Simulation summary

According to r²SCAN+D3(BJ), a Te dopant on a Cu site (Te$_{Cu}$) in Cu$_{2}$CdSiSe$_{4}$ in No. 31 (1-in-8 replacement) (remark: doubtful: it includes the strain energy of another functional's geometry) has a ΔE$_{sub}$ of 2.29 eV.
According to PBEsol+D3(BJ), Na$_{2}$ZnPH in No. 11 has a calculated band gap of 1.42 eV.